With PET-OMAD-S (machine-learned potential), we obtain for NbMoIr6 in P-6m2 an elastic stiffness coefficient c44 of 160.2 GPa, a Poisson's ratio from the Hill-averaged bulk and shear moduli of 0.276, a longitudinal sound speed in the polycrystalline material of 5.464 km s⁻¹, a transverse elastic wave velocity in the polycrystal of 3.038 km s⁻¹ and a θD from elastic constants of 414.1 K. With PET-OMat-S (machine-learned potential), we obtain for Ni₃Pt₂V₃Mn₂ in P4/mmm an elastic stiffness coefficient c44 of 119.2 GPa, a Poisson's ratio from the Hill-averaged bulk and shear moduli of 0.289, a longitudinal sound speed in the polycrystalline material of 5.310 km s⁻¹, a transverse elastic wave velocity in the polycrystal of 2.893 km s⁻¹ and a θD from elastic constants of 409.8 K.